Computed values

- Sc2NiCu (Fm-3m): r2SCAN+rVV10 ρ 5.48 g/cm^3, decomposition energy (negative if stable) 5 meV atom⁻¹, cohesive energy Ec 4.73 eV atom⁻¹, N(EF) 0.68 per eV per atom
- ordered WSe1.5S0.5 (P-6m2): r2SCAN+rVV10 ρ 8.81 g/cm^3, decomposition energy (negative if stable) 10 meV atom⁻¹, cohesive energy Ec 5.34 eV atom⁻¹
- Sr2Rh3Al10Si4 (I4/mmm): r²SCAN ρ 4.19 g/cm^3, decomposition energy (negative if stable) 28 meV atom⁻¹, cohesive energy Ec 4.52 eV atom⁻¹, N(EF) 0.25 per eV per atom
- VO2 (P21/c): SCAN ρ 4.20 g/cm^3 [measured: density = 4.65 g/cm³ (monoclinic, X-ray density)]
- TaGeSi (I4mm): r²SCAN ρ 10.19 g/cm^3, decomposition energy (negative if stable) 146 meV atom⁻¹, cohesive energy Ec 5.74 eV atom⁻¹, N(EF) 0.25 per eV per atom
- Mn5Fe2H13 (P-31c): r²SCAN ρ 4.47 g/cm^3, decomposition energy (negative if stable) 29 meV atom⁻¹, cohesive energy Ec 2.87 eV atom⁻¹, N(EF) 0.21 per eV per atom
- VZn5 (Cmmm): r²SCAN ρ 7.41 g/cm^3, decomposition energy (negative if stable) 24 meV atom⁻¹, cohesive energy Ec 2.04 eV atom⁻¹, N(EF) 0.32 per eV per atom
- NaGaSe2 (C2/c), no spin: r²SCAN ρ 4.14 g/cm^3, cohesive energy Ec 3.25 eV atom⁻¹
- YbGa2N2 (P63/mmc): r²SCAN ρ 8.53 g/cm^3, decomposition energy (negative if stable) 158 meV atom⁻¹, cohesive energy Ec 4.22 eV atom⁻¹
- Li2Sn2Te3 (R-3m): r2SCAN+rVV10 ρ 5.33 g/cm^3, decomposition energy (negative if stable) 43 meV atom⁻¹, cohesive energy Ec 3.15 eV atom⁻¹
- Li4RhN2 (P63/mmc): r²SCAN ρ 3.77 g/cm^3, decomposition energy (negative if stable) 78 meV atom⁻¹, cohesive energy Ec 3.35 eV atom⁻¹, N(EF) 0.26 per eV per atom
- MnTiO4 (Pmc21): r2SCAN+U ρ 4.29 g/cm^3
- K2Mg4Bi2TeSe (P21): r2SCAN+rVV10 ρ 4.20 g/cm^3, decomposition energy (negative if stable) 11 meV atom⁻¹, cohesive energy Ec 2.81 eV atom⁻¹
- AlTiTe (P4/nmm): optB86b-vdW ρ 5.67 g/cm^3, decomposition energy (negative if stable) 135 meV atom⁻¹, N(EF) 0.60 per eV per atom
- PdSi3P4 (I-42m): r²SCAN ρ 3.58 g/cm^3, decomposition energy (negative if stable) 39 meV atom⁻¹, cohesive energy Ec 4.21 eV atom⁻¹
- CaCo4Sn2Sb10 (P1): r2SCAN+rVV10 ρ 7.69 g/cm^3, decomposition energy (negative if stable) -1 meV atom⁻¹, cohesive energy Ec 3.59 eV atom⁻¹
- WAsS2 (P3): r2SCAN+rVV10 ρ 6.40 g/cm^3, decomposition energy (negative if stable) 18 meV atom⁻¹, cohesive energy Ec 5.07 eV atom⁻¹
- VMnCoGa (F-43m): r²SCAN ρ 7.93 g/cm^3, decomposition energy (negative if stable) 121 meV atom⁻¹, cohesive energy Ec 4.06 eV atom⁻¹, N(EF) 0.44 per eV per atom
- CuPS (P61): r2SCAN+rVV10 ρ 4.12 g/cm^3, decomposition energy (negative if stable) 32 meV atom⁻¹, cohesive energy Ec 3.85 eV atom⁻¹
- Lu6SeS4 (C2/m): r²SCAN ρ 9.03 g/cm^3, decomposition energy (negative if stable) 9 meV atom⁻¹, cohesive energy Ec 5.49 eV atom⁻¹, N(EF) 0.43 per eV per atom
- MgAlBO4 (Imma): r²SCAN ρ 3.80 g/cm^3, decomposition energy (negative if stable) 319 meV atom⁻¹, cohesive energy Ec 5.97 eV atom⁻¹ [measured: MgAlBO4 (sinhalite, Pnma): density = 3.5 g/cm³]
- BaGa2O4 (P63): r²SCAN ρ 5.15 g/cm^3, decomposition energy (negative if stable) 6 meV atom⁻¹, cohesive energy Ec 5.17 eV atom⁻¹
- SmNi2P2 (I4/mmm): r²SCAN ρ 7.61 g/cm^3, decomposition energy (negative if stable) -15 meV atom⁻¹, N(EF) 0.32 per eV per atom
- SrLa4O6 (C2/m): r²SCAN ρ 6.07 g/cm^3, cohesive energy Ec 6.29 eV atom⁻¹, N(EF) 0.406 per eV per atom
- Zr5Al2SiN (C2/m): r²SCAN ρ 5.68 g/cm^3, decomposition energy (negative if stable) 49 meV atom⁻¹, cohesive energy Ec 5.93 eV atom⁻¹, N(EF) 0.52 per eV per atom
- CaAg2Al3 (P6/mmm): r2SCAN+rVV10 ρ 4.91 g/cm^3, decomposition energy (negative if stable) -29 meV atom⁻¹, cohesive energy Ec 3.59 eV atom⁻¹, N(EF) 0.25 per eV per atom
- YTaRu4SnGe (P4/mmm): r²SCAN ρ 11.18 g/cm^3, decomposition energy (negative if stable) 35 meV atom⁻¹, cohesive energy Ec 6.04 eV atom⁻¹
- Fe4RuSi5 (Pmma): GGA-PBEsol ρ 7.23 g/cm^3, decomposition energy (negative if stable) 34 meV atom⁻¹, N(EF) 0.21 per eV per atom
- BeWN2 (P63mc): r2SCAN+rVV10 ρ 10.40 g/cm^3, decomposition energy (negative if stable) -96 meV atom⁻¹, cohesive energy Ec 6.44 eV atom⁻¹
- K5Li2Sr2Te3 (P-3m1): GGA-PBEsol ρ 2.28 g/cm^3, decomposition energy (negative if stable) 53 meV atom⁻¹, N(EF) 0.45 per eV per atom
- ordered Mg0.5Zn0.5Te (P3m1): r2SCAN+rVV10 ρ 4.66 g/cm^3, decomposition energy (negative if stable) 27 meV atom⁻¹, cohesive energy Ec 2.88 eV atom⁻¹
- CoFe3Rh8O16 (Cm): r2SCAN+U ρ 6.90 g/cm^3, decomposition energy (negative if stable) 34 meV atom⁻¹